Within r²SCAN, the 24 In atoms in low-density amorphous structure of InGaZnO4 at 4.75 grams per cubic centimetre (quenched sample no. 4, free of defects) (remark: not checked against measurements; a learned potential made the glass) is found to have a mean initial-state 1s binding energy of the 4 In atoms bound to 4 O minus that of all In atoms of 0.07 eV and a mean initial-state 1s binding energy of the 19 In atoms bound to 5 O minus that of all In atoms of -0.04 eV.